Simulation summary

| Crystal | Symmetry | Case | Method | Remark | Result |
|---|---|---|---|---|---|
| adsorbate-free c(4×4)β GaAs(001) | - | reaction AsH2C(CH3)3(g) → AsHC(CH3)3* + H* (dissociative adsorption) at the two atoms of one dimer (bare As and bare As), the dimer is the middle one of its block, 1.28 nm² cell | r2SCAN+rVV10 | this method missed its lab check on barriers | activation energy from the adsorbed state 1.68 eV; transition-state energy relative to the separated reactants 1.19 eV; overall reaction barrier, maximum energy rise from any state to a subsequent state 1.68 eV |
| TiO$_{2}$ | I4$_{1}$/amd | anatase structure, in tension along [110], other stresses relaxed | r2SCAN | - | ε$_{trans}$ along [001] at ε$_{axial}$ = +1% -0.4 %; ε$_{trans}$ along [001] at ε$_{axial}$ = +2.5% -1.0 %; ε$_{trans}$ along [001] at ε$_{axial}$ = +5% -2.0 % |
| Al- and Mo-codoped o-HfO$_{2}$ (Pca2₁), Al at 6.25% and Mo at 3.12% of the cation sublattice | - | stress-free, one quasi-random Hf29Al2MoO64 cell, lowest unconstrained path found for polarization reversal in 32 formula units | r2SCAN | not checked against measurements; the saddle is unconfirmed | energy barrier for polarization reversal 30.9 meV per formula unit |
| amorphous phase of In-Ga-Zn-O with 4:1:1 cation stoichiometry | - | O atom (bonded to 3 In and 1 Zn at 1.93 to 2.48 Å), defect-free, quenched sample 7 | HSE06 on r2SCAN geometries | such values missed their lab check; a learned potential made the glass | ¹⁷O QCC (C_Q) 3.42 MHz |